DFT results

beta-Ga2O3 in C2/m, Sr on Ga's site, charge 0, spin 1/2, on the Ga site with 6 O at a mean 2.00 Å, about C1 symmetry, nucleus: Ga with 6 O at 1.93 to 2.09 Å, 2.09 Å from the atom with the most spin
functional: PBEsol on HSE06 geometries
remark: a lower, rearranged state exists; the isotropic part lacks core polarization
isotropic hyperfine parameter a(⁶⁹Ga): -26.0 MHz
anisotropic part (A∥ − a$_{iso}$)/2 of the ⁶⁹Ga hyperfine interaction: 0.45 MHz

wurtzite GaN in P63mc, K on Ga's site, charge -1, spin 1/2, about Cs symmetry, nucleus: Ga with 4 N at 1.93 to 1.95 Å, 4.59 Å from the atom with the most spin, mean of 2 alike
functional: DD-PBE0 on HSE06 geometries
remark: rough, as it's sensitive to the k-mesh; the isotropic part lacks core polarization
isotropic hyperfine parameter a(⁶⁹Ga): 3.07 MHz
anisotropic part (A∥ − a$_{iso}$)/2 of the ⁶⁹Ga hyperfine interaction: 2.97 MHz

GaAs, substitutional Si on the As site neighboring a vacancy on the As sublattice, charge +1, spin 1/2, about Cs symmetry, nucleus: Ga with 3 As at 2.45 to 2.46 Å, with the most spin
functional: PBEsol on HSE06 geometries
remark: this charge is never the stable one; the isotropic part lacks core polarization
isotropic hyperfine parameter a(⁶⁹Ga): 552 MHz
anisotropic part (A∥ − a$_{iso}$)/2 of the ⁶⁹Ga hyperfine interaction: 57.1 MHz